Computed values

* V2Mo2O11 (space group Pmmn, #59): r²SCAN+rVV10 incompressibility 65 GPa
* SeS3 (space group P21, #4): r²SCAN incompressibility 6 GPa
* Zr(TeO3)2 (space group P41212, #92): r²SCAN incompressibility 31 GPa
* LiScSiO4 (space group Pnma, #62): r²SCAN incompressibility 113 GPa; vs experimental value: bulk modulus 118 GPa (olivine, single crystal, 300 K, isothermal, K' fixed at 4, high-pressure X-ray diffraction)
* Ti3CuO (space group Cmcm, #63): r²SCAN incompressibility 172 GPa
* MnNi2 (space group C2/m, #12): r²SCAN incompressibility 174 GPa
* Cs2AgVTe4 (space group Fddd, #70): r²SCAN+rVV10 incompressibility 16 GPa
* La4IrCu2Si3HCl (space group P3m1, #156): r²SCAN incompressibility 75 GPa
* SnGe9 (space group I-4): r²SCAN incompressibility 67 GPa
* α-LiUO2(AsO4) (space group P-1, #2): r²SCAN+rVV10 incompressibility 46 GPa
* TiV12N3 (space group P-1): r²SCAN incompressibility 210 GPa
* Mg9Ni6Ga4O21 (space group P-1, #2): r²SCAN+U incompressibility 170 GPa
* La2RuCu2 (space group Cmcm, #63): r²SCAN incompressibility 74 GPa
* double perovskite Sr2ScTaO6 (space group P21/c, #14): r²SCAN incompressibility 165 GPa
* YbPtInGa (space group Pnma, #62): r²SCAN incompressibility 81 GPa
* NiO2 (space group R-3m): r²SCAN+U+rVV10 incompressibility 86 GPa
* NdIrIn (space group P-62m, #189): r²SCAN incompressibility 111 GPa
* Li4HfTiO6 (space group C2, #5): r²SCAN+U incompressibility 106 GPa
* In3AlO6 (space group R-3, #148): r²SCAN incompressibility 181 GPa
* BaCu4Se3 (space group Cmcm, #63): r²SCAN incompressibility 60 GPa
* Cs4NaSnWO3F9 (space group Pm, #6): r²SCAN incompressibility 27 GPa
* CsSc4GeS4 (space group R-3m, #166): r²SCAN incompressibility 69 GPa
* Cs4Fe5Ge4Si3O24 (space group P-1, #2): r²SCAN+U incompressibility 35 GPa
* Sc2Ta2W3Re2 (space group I4mm): r²SCAN+rVV10 incompressibility 197 GPa